First-principles data

## SiO₂ on fully strained Si₀.₇₅Ge₀.₂₅(001) (a∥ = a_Si), Si dangling bond (backed by two Si and one Ge, a model of the Pb1 centre) with added SH near the interface, 1.0 Å deep in Si₀.₇₅Ge₀.₂₅, measured from interface 1
HISS results
remark: one site in one model; shallow levels aren't counted; a lower structure may be missing; the passivant also bonds to other atoms; its depth differs with its charge
q (E_VBM ≤ EF ≤ E_CBM, Si₀.₇₅Ge₀.₂₅): 0.00 e

## In on Si's site near the interface of pseudomorphic Si0.75Ge0.25 on Si(001), site with 4 bonded Si neighbours, 2.0 Å into Si from interface 1
r2SCAN results
remark: one site in one model; shallow levels aren't counted
q (E_VBM ≤ EF ≤ E_CBM, Si₀.₇₅Ge₀.₂₅): -1 e

## interstitial O defect in the near-interface region of a HfO₂/SiO₂/Si₀.₇₅Ge₀.₂₅(001) stack with the Si₀.₇₅Ge₀.₂₅ strained to match Si, 6.6 Å into the Si0.75Ge0.25 from interface 4, the lower (001) face of Si0.75Ge0.25 against SiO2, bonded to 2 Si at charge 0
HSE06 results
remark: one site in one model; shallow levels aren't counted
q (E_VBM ≤ EF ≤ E_CBM, Si₀.₇₅Ge₀.₂₅): 0.00 e